Computed values

Crystal & System & Theory & Interatomic distance between the newly bonded Ge and H atoms in the product [angstrom] \\
\hline
H-terminated Ge(111) (one H per surface Ge atom) & etch step (*Ge)SiH2F + HF(g) → *GeH + SiH2F2(g) (HF breaking the last Si-Ge back bond), 1.25 nm² supercell & r2SCAN+rVV10 & 1.54 \\